Computed values

[TPSS] RbNaMg2Sb2 (P4mm) (remark: doubtful): reciprocal of the direction-averaged inverse hole effective mass = 0.518 m_0
[r2SCAN] Sr3CaN2F2 (R-3m) (remark: doubtful): reciprocal of the direction-averaged inverse hole effective mass = 2.290 m_0
[LDA+U] YScV2O8 (No. 82) (remark: doubtful): reciprocal of the direction-averaged inverse hole effective mass = 1.769 m_0
[EV93] Rb2ZnI3Cl (No. 71) (remark: doubtful): reciprocal of the direction-averaged inverse hole effective mass = 1.883 m_0
[TM] K4H2SeSI2 (No. 6): reciprocal of the direction-averaged inverse hole effective mass = 1.510 m_0, energy of mixing ΔE_mix (reference states: K2HSI and K2HSeI, both in space group P21/m) = 1.402 meV per atom
[LDA] N2Se3O (No. 9) (remark: doubtful): reciprocal of the direction-averaged inverse hole effective mass = 3.102 m_0
[rVV10] P4Se4Br3Cl (Cm): reciprocal of the direction-averaged inverse hole effective mass = 0.782 m_0, Hill-averaged shear modulus GH = 11.67 GPa, E_VRH = 29.83 GPa, polycrystalline Poisson's ratio ν (Hill average) = 0.278
[PBEsol] Sr2MgSbAs (No. 36): reciprocal of the direction-averaged inverse hole effective mass = 0.386 m_0, Hill-averaged shear modulus GH = 23.93 GPa, E_VRH = 59.61 GPa, largest normal-mode wavenumber at the simulation cell's Brillouin-zone center = 256.3 cm-1, energy of mixing ΔE_mix (reference states: Sr2MgSb2 and Sr2MgAs2, both in space group Cmc21) = -4.760 meV per atom, polycrystalline Poisson's ratio ν (Hill average) = 0.245
[AM05] KRbNa2Cd2Te4 (C222): reciprocal of the direction-averaged inverse hole effective mass = 0.597 m_0
[PBEsol] SrInGaSe4 (No. 23): reciprocal of the direction-averaged inverse hole effective mass = 0.713 m_0, Hill-averaged shear modulus GH = 18.98 GPa, E_VRH = 47.53 GPa, largest normal-mode wavenumber at the simulation cell's Brillouin-zone center = 260.0 cm-1, energy of mixing ΔE_mix (reference states: SrIn2Se4 and SrGa2Se4, both in space group I422) = 2.724 meV per atom, polycrystalline Poisson's ratio ν (Hill average) = 0.252
[r²SCAN+rVV10] BeInAlSeS3 (P1) (remark: doubtful): reciprocal of the direction-averaged inverse hole effective mass = 0.663 m_0
[r2SCAN] SrSn4Se2S3 (Immm) (remark: doubtful: the gap is so narrow that the bands may be inverted): reciprocal of the direction-averaged inverse hole effective mass = 0.089 m_0
[r2SCAN] ScGa3O6 (No. 187): reciprocal of the direction-averaged inverse hole effective mass = 0.678 m_0
[r²SCAN+rVV10] ordered CsK0.5Rb0.5Te (No. 115) (remark: doubtful): reciprocal of the direction-averaged inverse hole effective mass = 2.072 m_0
[LDA] Mg4ZnO5 (I4/m) (remark: doubtful): reciprocal of the direction-averaged inverse hole effective mass = 2.366 m_0
[r²SCAN+D3(BJ)] In2BiSbS2 (No. 8): reciprocal of the direction-averaged inverse hole effective mass = 0.553 m_0
[PBEsol] ordered Sn0.1Si0.9 (No. 82): reciprocal of the direction-averaged inverse hole effective mass = 0.209 m_0, Hill-averaged shear modulus GH = 56.02 GPa, E_VRH = 138.2 GPa, C11 = 151.4 GPa, C12 = 49.01 GPa
[r2SCAN] Au3VS2Te2 (No. 35): reciprocal of the direction-averaged inverse hole effective mass = 0.335 m_0
[PBEsol] SrCaAuSb (No. 216): reciprocal of the direction-averaged inverse hole effective mass = 0.095 m_0, Hill-averaged shear modulus GH = 24.35 GPa, E_VRH = 62.24 GPa, C11 = 93.10 GPa, C12 = 23.49 GPa
[TASK] Li4BaP2 (No. 166): reciprocal of the direction-averaged inverse hole effective mass = 0.586 m_0
[LDA] LaInS3 (Pnma): reciprocal of the direction-averaged inverse hole effective mass = 0.530 m_0
[HLE17] ordered Sn0.2Si0.8C (No. 82): reciprocal of the direction-averaged inverse hole effective mass = 0.506 m_0
[LDA] BaZnOTe (No. 186): reciprocal of the direction-averaged inverse hole effective mass = 0.316 m_0
[MS2] ordered Sc0.2In0.6Ga0.2N (No. 160): reciprocal of the direction-averaged inverse hole effective mass = 0.520 m_0